compound, space group, case, functional, result
Cu2Cr3S5, P6/mmm, -, r2SCAN, heat of formation -0.47 eV per atom
CoNi3Si4, Pm, -, r2SCAN, heat of formation -0.47 eV per atom
MgAu, P42/mmc, (1 1 2)-oriented surface, r2SCAN, work function 4.20 eV
BaIrTe3, Pnma, -, r2SCAN, atomic volume 30.7 A^3/atom
Na4Fe2Mo3O14, R3m, -, r²SCAN+U, maximum on-site magnetic moment 3.83 μB; magnetization 0.00 T; energy advantage of parallel spin alignment over the best alternative arrangement -206 meV per magnetic atom
FeCoAl3, I4mm, -, r2SCAN, calculated density 5.37 g/cc; ΔE vs. competing phases 31 meV/atom; E_coh per atom 4.37 eV per atom; DOS at the Fermi level 0.24 per eV per atom
ZnNi3S4, Cmc21, -, r²SCAN+rVV10, atomic volume 15.2 A^3/atom
V6ZnIn, P4/mmm, (1 1 1)-oriented surface, r2SCAN, work function 4.00 eV